Computed values

When Ba₂Ir₂SnSi (space group P4mm) is calculated with DFT-LDA, the DOS near EF (about ±0.4 eV) is 0.570 states/eV per atom.

We ran MS0 on a sheet of PoBiBr (space group P3m1) (3 layers) and found that its calculated E_gap is 0.00 eV.

When CoAl₃ (space group P3̄m1) is calculated with PBEsol+DMFT, the largest long-lived d-shell local moment in the paramagnetic state is 0.337 μB, the largest instantaneous d-shell magnetic moment is 1.389 μB and the quasiparticle mass renormalisation is 1.567.

When Cu₄Al (space group P2₁3) is calculated with DFT-LDA, the DOS near EF (about ±0.4 eV) is 0.299 states/eV per atom.

We ran HSE12 on an atomically thin sheet of BSe (space group R3̄m) (thickness of 4 layers) and found that its IP is 5.70 eV.

We ran SevenNet-0 (machine-learned potential) on the (100) SrAu₂Zn₂ surface (space group I4/mmm) (t_film = 8.4 Å) and found that its surface energy is 0.63 J m⁻².

When Lu on the Cd site in zinc-blende CdS (space group F4̄3m) (substitution level 1/16) is calculated with r²SCAN, the a-axis length is 5.913 Å, the ⟨d⟩ from the doped site to its 4 NNs is 2.556 Å and the relative variation of the volume per atom is 1.804 %.

We ran r2SCAN+rVV10 on Ti₂FeRh₅B₂ (space group P4/mbm) and found that its DOS near EF (about ±0.4 eV) is 0.649 states/eV per atom, its spin polarization near EF is -5.94 % and its largest on-site spin moment is 3.391 μB.

We ran r²SCAN on HfMoN (space group P3m1) and found that its DOS near EF (about ±0.4 eV) is 0.349 states/eV per atom.

When the (101̄0) TiMn₂O₆ surface (space group P3̄1m) (t_film = 16.5 Å) is calculated with r²SCAN (remark: not the ground state), the magnetic moment per atom is 0.67 μB per atom.

We ran r²SCAN on the (100) HfMn₄As₂ surface (space group P4₂/mnm) (t_film = 10.4 Å) and found that its magnetic moment per atom is 1.51 μB per atom.

We ran HISS on the (010) BaAg₂GeS₄ surface (space group I222) (t_film = 10.3 Å) and found that its calculated E_gap is 2.65 eV. When bulk BaAg2GeS4 (tetragonal, I-42m) is measured, the band gap is 2.02 eV.

We ran r²SCAN on Sr on the La site (3-fold site) in La₅Pt₂Sn (space group Fmmm) (substitution level 1/20) and found that its DOS near EF (about ±0.4 eV) is 0.926 states/eV per atom.

We ran r²SCAN on Rb2CuAuCl2Br4 (space group I4/mmm) and found that its V/N is 30.0 Å^3/atom.

When the (001) In₂GaAlSe₆ surface (space group C2/c) (t_film = 10.5 Å) is calculated with GGA-PBEsol, the surface energy is 0.34 J m⁻².

When the neutral In vacancy (13-fold site) in Y₅Ir₂In₄ (space group Pbam) (44 atoms per supercell, pure elements as reference) is calculated with PET-OMAD-S (machine-learned potential), the formation energy is 2.09 eV.

When the (11-20) surface of CoAs2O6 (space group P-31m) (4.8 Å film) is calculated with HSE (remark: not the ground state), the calculated E_gap is 3.48 eV.

We ran GGA-PBEsol on Pb₅SSe₄ (space group P1̄) and found that its calculated E_gap is 0.18 eV.

When CaLa₄Y (space group P4/mmm) is calculated with r²SCAN, the DOS near EF (about ±0.2 eV) is 1.324 states/eV per atom.

When the (110) Heusler ScAu₂Al surface (t_film = 4.6 Å) is calculated with r²SCAN, the surface energy is 1.17 J m⁻².

We ran vdW-DF-cx on MnP-type ZrTe (space group Pnma) and found that its formation energy from the elements is -0.92 eV per atom.

When the (101) Cu₂Al₅ surface (space group I4/mmm) (t_film = 8.3 Å) is calculated with r²SCAN (remark: doubtful), the DOS near EF (about ±0.2 eV) is 0.331 states/eV per atom.

When the (110) surface of MgY2Sc (space group P4mm) (7.4 Å film) is calculated with r²SCAN, the surface energy is 1.06 J m⁻².

When the (100) Ti₅ZnGa₂ surface (space group I4/mmm) (t_film = 7.9 Å) is calculated with HISS, the work function φ is 4.05 eV.

We ran HSE on a neutral W-on-Mo antisite defect in WMoCrC₃ (space group P3m1) (24 atoms per supercell, pure elements as reference) (remark: doubtful: it includes the strain energy of another functional's geometry) and found that its formation energy is -0.06 eV.

We ran r²SCAN on Al substituting for Co (next to 8 Co and 4 Ti) in Ti2RhCo5 (space group I4/mmm) (1 in 20) (remark: doubtful: it includes the strain energy of another functional's geometry) and found that its substitution energy is -3.46 eV.

We ran PET-OMat-S (machine-learned potential) on a neutral Al-on-Ga antisite defect (site 2 of 6) in Ga₃AlN₃P (space group P3m1) (48 atoms per supercell, pure elements as reference) and found that its formation energy is -0.89 eV.

When the (110) surface of BaSrMgIn (space group F-43m) (5.8 Å film) is calculated with HSE, the calculated E_gap is 0.00 eV.

When the (100) surface of Mg2Sn5 (space group P4/mbm) (15.6 Å film) is calculated with GGA-PBEsol, the DOS near EF (about ±0.2 eV) is 0.440 states/eV per atom.

When the (101̄0) Ti₂Co₃Ge surface (space group P6₃/mmc) (t_film = 12.5 Å) is calculated with GGA-PBEsol, the DOS near EF (about ±0.2 eV) is 1.132 states/eV per atom.

When MnIn (space group P4/mmm) is calculated with SevenNet-0 (machine-learned potential), the bulk modulus is 81 GPa.

When Nb on the Ge site (6-fold site) in CaGe₂O₅ (space group Pbam) (substitution level 1/8) is calculated with GGA-PBEsol (remark: doubtful: the moment doesn't fit the electron count, so bands are partly filled on this k-mesh), the calculated widest DOS gap near the Fermi level EF is 2.799 eV and the calculated HOMO-LUMO gap is 0.000 eV.